Simulation summary

crystal & case & functional & remark & C_Q(¹⁷O) [MHz] \\
\hline
amorphous InGaZnO4 of low density (5.24 g/cm³) & O atom (bonded to 1 In, 1 Ga and 1 Zn; 2.68 Å from the defect) at an O vacancy (charge +2; the missing O was bonded to 1 In and 2 Ga; nearest metals Ga at 1.9 Å, Ga at 2.2 Å, In at 2.7 Å, Ga at 3.2 Å and Zn at 3.5 Å) & LAK on r2SCAN geometries & such values missed their lab check; a learned potential made the glass & 4.96 \\